Calculated properties

Task: estimate the rev-vdW-DF2 result for Ni(Me-amd)2 adsorbed on Al/Ni-terminated NiAl(110) precovered with 4.9 CN per nm² (1.64 nm² cell, Me-amd: N,N'-dimethylacetamidinate).
Answer: minimum Ni-Ni bond length between adsorbate and surface 2.39 Å, d_min(N–Al), adsorbate N to surface Al 1.95 Å, d_min(C–Ni), adsorbate C to surface Ni 2.03 Å, longest Ni-N bond length in the adsorbate 1.95 Å, longest C-N bond length in the adsorbate 1.52 Å and longest carbon-carbon bond length in the adsorbate 1.52 Å